[PET-OMAD-S+D3(BJ) (machine-learned potential)] As4Se3S3, freestanding sheet: energy of mixing from As2Se3 and As2S3 as such sheets = 2.893 meV/atom